Simulation summary

compound & symmetry & system & theory & remark & result \\
\hline
regular Si–Si bond near the Si(001)/Si$_4$O$_5$N$_2$ interface & - & 1.0 Å into the Si from interface 1, total charge 0, reaction: Si-Si + H2O → Si-OH + H-Si & r²SCAN & one path at one site in one model; not checked against measurements & forward barrier height 2.07 eV; E$_{TS}$ − E$_{FS}$ 1.84 eV; reaction energy, ΔE 0.23 eV \\
reaction of adsorbed Zn(C$_2$H$_5$) with adsorbed H to form adsorbed Zn and adsorbed C$_2$H$_6$ on Ir(111) & - & - & rev-vdW-DF2 & this method missed its lab check & activation energy relative to the separately adsorbed reactants 1.02 eV \\
amorphous Ga-Zn oxide (Ga:Zn = 1:2) & - & O atom (bonded to 1 Ga and 3 Zn; 3.96 Å from the defect) at interstitial H (charge -1; as a hydroxyl; nearest metals Zn at 2.4 Å, Ga at 2.4 Å, Zn at 2.4 Å, Zn at 2.7 Å and Zn at 2.7 Å) & HSE06 on r2SCAN geometries & such values missed their lab check; a learned potential made the glass; metals trap two of the electrons, and in HSE06 such forms are almost never as stable as charge +1 & ¹⁷O quadrupole coupling C_Q (eQV_zz/h) 2.49 MHz \\
amorphous Al$_2$O$_3$ network & - & reaction Al-O + H2S → Al-SH + H-O of one molecule with one Al-O bond, for one 1.77 Å Al–O bond chosen for its low-energy transition state, attacked Al coordinated by 4 O, leaving O by 3 Al, Al–O–Al angles 91° and 138° to that bond & transition-state theory on r2SCAN+rVV10 & not checked against measurements; a learned potential made the glass; other bonds change too; the search is unsure in glasses with a metal; the attacked bond doesn't fully break; no tunnelling or back reaction & decadic logarithm of the rate coefficient in s⁻¹ for a molecule in the site neighbouring the bond at 400 °C 10.9; log₁₀ of the pseudo-first-order rate constant per bond in s⁻¹, in equilibrium with gas at 1 bar and 400 °C -2.1; decadic logarithm of the rate coefficient in s⁻¹ for a molecule in the site neighbouring the bond at 900 °C 11.9; log₁₀ of the pseudo-first-order rate constant per bond in s⁻¹, in equilibrium with gas at 1 bar and 900 °C 0.9 \\
(0001) face of ruthenium with 0.25 monolayer of atomic oxygen in a (2×2) superstructure on threefold hcp sites & - & reaction Pt(MeCp)Me3 → C9H15Pt* + H* (dissociative adsorption), surface supercell of 1.01 nm² & r2SCAN+rVV10 & - & TS bond length of the H–C bond that is cleaved 1.65 Å; minimum possible magnitude of the imaginary frequency at the saddle point 828 cm⁻¹ \\
transition state 1 of the Si(OH)$_2$F-OSi(OH)$_3$ + NH$_2$O⁻ reaction in water (Si–O scission, cluster model of SiO$_2$) & - & 3 further explicit waters, etchant at 1 mol/L, associative path; at this point: Si-O forms and H transfer & ωB97M-V/SMD//B3LYP-D4 & - & Wiberg bond index of the Si–O bond to the leaving group 0.70; net atomic charge of the silicon centre from intrinsic atomic orbitals 1.94 e; charge of the departing O atom in the intrinsic atomic orbital basis -1.03 e; WBI(Si–O, forming) 0.21 \\
polar Pca2₁ Hf$_{0.5}$Zr$_{0.5}$O$_2$ with cation-site fractions of 12.5% La and 12.5% Nb & - & mechanically free, single SQS configuration Hf$_{12}$Zr$_{12}$La$_4$Nb$_4$O$_{64}$, uniform polarization flip, spacer layers turn polar and polar layers turn into spacers & HSE06 on r2SCAN+rVV10 geometries & - & computed band gap (at the transition state) 4.68 eV \\
interstitial H in amorphous In-Ga-Zn oxide (In:Ga:Zn = 1:3:6) & - & 154-atom sample no. 1 & r²SCAN & a learned potential made the glass; not checked against measurements; the RPA puts such levels lower in energy & (+1/-1) transition level below the conduction band minimum (most stable site for each charge state, hydride only for charge -1) -0.55 eV; E$_C$ − ε(+1/-1) with each charge state at its lowest-energy site -0.41 eV \\
monoclinic ordered Hf$_{0.5}$Zr$_{0.5}$O$_2$ & Pc & Hf-site Y (Y$_{Hf}$), polar orthorhombic phase, Hf and Zr in alternate (001) planes, charge -1, atom: Zr with 7 O at 2.04 to 2.31 Å, 3.7 Å from the defect & r²SCAN & - & ground-state q$_{Bader}$(Zr) 2.66 e; Δq$_{Bader}$(Zr) relative to the pristine bulk -0.01 e \\
amorphous InGaZnO_x (In/Ga/Zn molar ratio 4/2/3) & - & O atom (bonded to 1 In and 2 Zn; 3.00 Å from the defect) at interstitial H (charge -1; as a hydroxyl; nearest metals In at 2.6 Å, In at 2.7 Å, In at 3.0 Å, Zn at 3.0 Å and In at 3.2 Å) & r²SCAN & such values missed their lab check; a learned potential made the glass; metals trap two of the electrons, and in HSE06 such forms are almost never as stable as charge +1 & ¹⁷O quadrupole coupling C_Q (eQV_zz/h) 4.16 MHz; η$_Q$ 0.70 \\
clean TiN(100) surface & - & surface Ti atom (bonded to 5 N, and to O of the adsorbate; 0.1 Å below the adsorbate-free surface's top heavy atom; one of 4 alike) beside intact adsorbed Hf(OMe)4, θ = 0.86 nm⁻² & r2SCAN+rVV10 & - & shortest Ti–N bond 2.02 Å; largest bond length d(Ti–N) 2.24 Å; bond length between surface Ti and adsorbate O 2.21 Å \\
gas-phase reaction SrEt2 → SrEt + Et & - & - & r2SCAN-D4//PBE0-D3(BJ) & not checked against measurements & BDE at 298 K 156.8 kJ mol⁻¹ \\
amorphous InGaZnO_x (In/Ga/Zn molar ratio 5/1/6) & - & O atom (bonded to 1 Ga and 3 Zn; 2.76 Å from the defect) at an O vacancy holding one H (charge -1; as H on metal; the missing O was bonded to 1 In, 1 Ga and 1 Zn; nearest metals Ga at 1.6 Å, In at 2.2 Å, Zn at 2.9 Å, In at 3.3 Å and In at 3.5 Å) & LAK on r2SCAN geometries & such values missed their lab check; a learned potential made the glass; it may ionize in a larger cell; metals trap two of the electrons, and in HSE06 such forms are almost never as stable as charge +1 & ¹⁷O quadrupole coupling C_Q (eQV_zz/h) 3.52 MHz \\
rutile TiO2 & P42/mnm & Al on Ti's site next to a vacancy of O, charge 0, spin 1/2, about C1 symmetry & DD-PBE0 on HSE06 geometries & - & total net spin on aluminum atoms 0.00 electrons; total net spin on oxygen atoms 0.05 electrons; total net spin on titanium atoms 0.95 electrons \\
adsorbate-free Cu(111) & - & Zn atom (in C2H5Zn; bonded to C, and to 3 Cu of the surface) of reacted ZnEt2 (split into C2H5Zn (on Cu) and C2H5 (on Cu)), θ = 0.67 nm⁻² & r2SCAN ΔSCF on r2SCAN+rVV10 geometries & not checked against measurements; other products may be lower & core-level Zn 2p3/2 binding-energy shift (relative to Zn bonded to 2 C in gaseous ZnEt2, after adding the adsorbate-free surface's work function) -2.31 eV; initial-state part of the Zn 2p3/2 shift (relative to Zn bonded to 2 C in gaseous ZnEt2, after adding the adsorbate-free surface's work function) 0.73 eV; final-state (screening) part of the Zn 2p3/2 shift (relative to Zn bonded to 2 C in gaseous ZnEt2, after adding the adsorbate-free surface's work function) -3.04 eV \\
rock-salt MgO & - & O-site S (S$_{O}$) & DD-RSH-CAM & the host's gap may be too wide & trap level E$_t$ − E$_v$ (+4/+3) 0.53 eV; trap depth E$_c$ − E$_t$ (+4/+3) 8.00 eV; trap level E$_t$ − E$_v$ (+3/+1) 1.39 eV; trap depth E$_c$ − E$_t$ (+3/+1) 7.13 eV; trap level E$_t$ − E$_v$ (+1/0) 1.73 eV; trap depth E$_c$ − E$_t$ (+1/0) 6.80 eV \\